Calculated properties

According to HSE, F added to a regular Si-Si bond near the interface of SiO2 on Si-strained Si0.5Ge0.5(001) (depth in Si0.5Ge0.5 = 1.6 Å, relative to interface 1) (remark: one site in one model; not checked against measurements) has an E_pass (vs. F2 molecules, EF at Si0.5Ge0.5 midgap, exothermic if negative) of -2.85 eV and a reaction energy for defect + HF → passivated defect + 1/2 H2 (negative if exothermic), Fermi level at midgap of Si0.5Ge0.5 of 0.06 eV.